- amorphous Si3N4 with 4.3 NH2 and 4.3 NH per nm², reaction Ru(tmm)(CO)3 → Ru(tmm)(CO)2* + CO (Ru(tmm)(CO)3 = tricarbonyl(trimethylenemethane)ruthenium) at a full inhibitor layer of butanoic acid (bound by nPrCOOH + NH2* → C4H7O2* + NH3; 4.3 per nm²), less one molecule per cell,, 1.16 nm² cell: r²SCAN+rVV10 (remark: one patch of a glass that a learned potential made; the slab has a lower form) Bader atomic charge of the N atom taking part in the reaction, at the transition state -1.92 e, Bader atomic charge of the Ru atom taking part in the reaction, at the transition state 0.86 e, Bader atomic charge of the C atom taking part in the reaction, at the transition state 1.12 e